Simulation summary

DFT (PBEsol) run on Y3WO7 (space group C2221), neutral O vacancy (site 2 of 5), 44-atom cell, from the pure elements finished: formation energy = 2.7 eV
DFT (r2SCAN) run on Hf1 O8 Ti2 W1 (space group C222), neutral V_O (next to 1 Hf and 2 Ti), 36-atom cell, chemical potentials of the pure elements finished: formation energy = 6.1 eV